Calculated properties

Within TPSS, ordered Zr0.5Ti0.5Si in #11 is found to have a computed band-gap energy of 0.0 eV.
Within PET-OMAD-S (machine-learned potential), Ga3AlN3P in P3m1 is found to have a K0 of 143 GPa.
Within DFT-PBE, InGaAl2N4 in P-42m (+6.75% shear strain between [110] and [001]) is found to have an elastic strain energy of 21.79 meV per atom and a stress in shear of 8.552 GPa.
Within DFT (LDA), ordered MnS0.5Se0.5 in #12 (remark: doubtful: it includes the strain energy of another functional's geometry) is found to have a ΔEf of -0.3 eV/atom.